DFT results

Crystal; Space group; Case; Functional; Remark; Result
the gas-phase reaction YI3 + H2O → YI2(OH) + HI; -; -; ωB97M(2)//PBE0-D3(BJ); not checked against measurements; enthalpy of reaction at 298 K 26.0 kJ mol⁻¹
the gas-phase ion-pair formation e⁻ + SiF(OMe)3 → Si(OMe)3⁺ + F⁻ + e⁻; -; -; ωB97M-V//ωB97X-D3(BJ); not checked against measurements; 0 K thermochemical limit for the reaction 9.72 eV
α-quartz SiO2; P3221; C on Si's site next to interstitial O, charge -1, spin 1/2, about C1 symmetry, nucleus: Si with 4 O at 1.58 to 1.63 Å, 3.59 Å from the atom with the most spin; hybrid DFT (HSE06); this charge is never the stable one; "spin density integrated over the atom's Voronoi cell 0.001 electrons; integrated d spin density inside the atomic PAW sphere 0.001 electrons"
O(2×2)/Ru(0001) surface with hcp-site O at 1/4 ML coverage; -; "surface Ru atom (bonded to O and 9 Ru, and to In of the adsorbate; 1.2 Å below the adsorbate-free surface's top heavy atom; one of 3 alike) beside reacted InMe3 (split into CH3In (on Ru) and 2 × CH3 (on Ru)), adsorption density 0.99 nm⁻²"; r2SCAN ΔSCF on r2SCAN+rVV10 geometries; "its lab check passed, but had no case like this; other products may be lower"; "Ru 3d5/2 binding energy (referenced to the Fermi level, calibrated to one measured line) 279.89 eV; Ru 3d5/2 binding energy shift relative to the substrate peak -0.11 eV; initial-state part of BE(Ru 3d5/2) − BE(substrate Ru 3d5/2) -0.04 eV; final-state contribution to the Ru 3d5/2 core-level shift relative to the substrate peak -0.07 eV"
clean Cu(111) surface; -; "reaction C2H5S* + H2 → EtSH + H* at a full inhibitor layer of ethanethiol (bound by EtSH → C2H5S* + ½ H2; 6.1 per nm²), A = 1.48 nm², P = 10 Pa"; transition-state theory on r2SCAN+rVV10; "this method missed its lab check on layers' densities and losses; a higher saddle may lie on the way"; "log10 of the site-normalised net rate (s⁻¹) at 150 °C, parallel reactions not considered -8.4; log10 of the site-normalised net rate (s⁻¹) at 250 °C, parallel reactions not considered -6.2; log10 of the site-normalised net rate (s⁻¹) at 350 °C, parallel reactions not considered -4.8; log10 of the site-normalised net rate (s⁻¹) at 450 °C, parallel reactions not considered -3.7"
gas-phase dissociation Ga(vinyl)⁺ → Ga + C2H3⁺; -; -; ωB97M-V//ωB97X-D3(BJ); not checked against measurements; dissociation energy D_0 3.60 eV
the gas-phase dissociative electron attachment e⁻ + C2H5F → CH3CHF + H⁻; -; parent molecule: fluoroethane; B2GP-PLYP-D3(BJ)//ωB97X-D3(BJ); not checked against measurements; 0 K thermochemical limit for the reaction 3.60 eV
molybdenum disilicide (MoSi2); I4/mmm; C11b structure, (001)[100] shear, all other stress components relaxed; DFT (r2SCAN); -; shear force per unit deformed area at 28% shear strain 30.4 GPa
clean GaN(10-10); -; "reaction SiH4(g) → SiH3* + H* (dissociative adsorption; SiH3 goes to the N atom and H to the Ga atom) at two bonded surface atoms (bare Ga and bare N), 1.32 nm² cell"; ωB97M-V//r2SCAN+rVV10; r2SCAN+rVV10 missed its lab check on barriers; "activation barrier relative to the adsorbed state 0.20 eV; apparent activation energy (TS relative to the separated reactants) -0.29 eV; ΔE‡_rev 2.31 eV; overall barrier height, largest energy difference between any state and a later, higher one 0.20 eV"
TiO2 (anatase, 8 f.u. cell, 3 Sn in place of Ti); -; one quasi-random structure, cell and atomic positions fully optimized; DFT (LDA); "the same calculation in r2SCAN+rVV10 missed its lab check; these methods wrongly put other TiO2 phases below rutile"; energy relative to rutile 54.9 meV per formula unit
amorphous InGaZnO4 (cooled at 3 K/ps); -; "Zn atom (bonded to 4 O; to 5 O without the defect; 3.60 Å from the defect) at interstitial H (charge -1; as a hydroxyl; nearest metals Ga at 2.4 Å, In at 2.6 Å, Ga at 2.7 Å, Ga at 2.9 Å and Zn at 3.1 Å)"; HSE06 on r2SCAN geometries; "such values missed their lab check; a learned potential made the glass; metals trap two of the electrons, and in HSE06 such forms are almost never as stable as charge +1"; zinc-67 quadrupolar coupling C_Q 22.6 MHz
zincblende Al0.67Sc0.33N with 18.8% Si and 6.25% charge-compensating vacancies on the cation sublattice; -; zero stress, one Al20Sc16Si9N48 special quasirandom structure (SQS); r2SCAN+rVV10; -; "mean qB(Al) 2.49 e; mean qB(Sc) 1.87 e; mean qB(Si) 3.14 e; mean qB(N) -2.25 e"
H-terminated Si(001)-(2×1) stepped surface whose SB step edges are rebonded; -; reaction SiCl2(g) + H* → SiHCl2* (insertion in a surface bond) at a surface Si atom that is rebonded to a step, 4.73 nm² supercell; transition-state theory on ωB97M-V//r2SCAN+rVV10 with a CCSD(T) cluster correction; not checked against measurements; "log10 of the surface reaction rate constant in s⁻¹, starting from the adsorbed state, at 800 °C 8.4; log10 of the surface reaction rate constant in s⁻¹, starting from the adsorbed state, at 1000 °C 9.0"
clean W(110) surface; -; C atom (bonded to H and 2 N, and to W of the surface) of intact adsorbed imidazole, adsorption density 0.88 nm⁻²; r2SCAN ΔSCF on r2SCAN+rVV10 geometries; its lab check passed, but had no case like this; C 1s binding energy (referenced to the Fermi level, calibrated to one measured line) 285.20 eV
aqueous cleavage of the Si-N bond of SiH(NH2)2-NHSiH3 (a cluster model of hydrogen-rich nitride or polysilazane) by F⁻; -; with 3 extra explicit water molecules and 1 M etchant, via an associative route; PBE0-D3(BJ)/SMD//B3LYP-D4; "this method missed its lab check; the change with temperature is unreliable; ωB97M-V's Si-N barriers are far below those from measured etch rates"; log10 of the Eyring rate constant per bond (s⁻¹) at 80 °C and 1 M etchant 0.7
intermediate in the oxidative addition reaction Ir(CH2CHCH2)(CO)2 + H2 → IrH2(CH2CHCH2)(CO)2 in the gas phase; -; total spin 0, having both the existing and the new bonds; ωB97X-D3(BJ); -; "interatomic distance for the H–H bond that undergoes cleavage 0.84 Å; bond order (Mayer) of the cleaving H–H bond 0.71; internuclear distance R(Ir–H) for the shorter bond formed on going from reactants to products 1.85 Å; Ir–H bond order (Mayer) for the shorter of the bonds formed in the reaction 0.27; r(Ir–H) for the longer of the bonds formed in the reaction 1.87 Å; iridium–hydrogen Mayer bond order for the longer bond formed during the reaction 0.26"